Simulation summary

RPBE run on Ag3Au2CuSn6 in R-3, rhombohedral (remark: doubtful: it includes the strain energy of another functional's geometry) finished: formation energy referenced to the R-3 phases of Au5CuSn6 and Ag5CuSn6 = -16.58 meV/atom